Formula; Space group; System; Theory; Remark; Smallest-magnitude principal value of the ²⁹Si hyperfine tensor [MHz]; ²⁹Si principal hyperfine coupling constant (intermediate in magnitude) [MHz]; Largest-magnitude principal value of the ²⁹Si hyperfine tensor [MHz]
diamond cubic Si; Fd-3m; Zn on Si's site next to Zn on Si's site, charge +1, spin 1/2, about C2h symmetry, nucleus: Si with 4 Si at 2.35 to 2.36 Å, 3.79 Å from the atom with the most spin, mean of 4 alike; HSE; "probably depends on the cell's size; sensitive to the k-mesh; the isotropic part lacks core polarization"; -0.43; -0.69; -9.27